DFT results

At the r2SCAN meta-GGA level, a neutral Zr vacancy (site 2 of 3) in Zr3TiAs4 (space group P3m1) (32-atom cell, from the pure elements) (remark: doubtful) shows an E_f of 2.94 eV.
According to AM05, a neutral Sn_Sb center in BiSbSe5Sn2 (space group Cm) (36 atoms per supercell, pure elements as reference) (remark: doubtful: it includes the strain energy of another functional's geometry) has an E_f of -0.41 eV.
At the optB88-vdW level, a neutral S vacancy (site 3 of 5) in a sheet of Sn2PtS5Se (27-atom cell, from the pure elements) (remark: doubtful: it includes the strain energy of another functional's geometry) shows an E_f of 2.05 eV.
At the DFT-LDA level, a neutral C_i center in CoMo5Ta6 (space group Immm) (24 atoms per supercell, pure elements as reference) (remark: doubtful: it includes the strain energy of another functional's geometry) shows an E_f of -0.31 eV.
At the r²SCAN+SOC level, a neutral Pd_Al center in AlBaPdZn (space group R3m) (32 atoms per supercell, pure elements as reference) shows an E_f of 0.01 eV.
According to PET-MAD-S 1.6 (machine-learned potential), a neutral Te_Sc center (9-fold site) in Sc5Si2Te (space group Fmmm) (32 atoms per supercell, pure elements as reference) has an E_f of 0.86 eV.
According to DFT (PBEsol), a neutral F vacancy in Cs2MnF2Cl4 (space group I4/mmm) (36-atom cell, from the pure elements) has an E_f of 2.97 eV.
According to WC, a neutral He_i center in Ga4PtRu2 (space group I4/mmm) (28 atoms per supercell, pure elements as reference) (remark: doubtful: it includes the strain energy of another functional's geometry) has an E_f of 1.18 eV.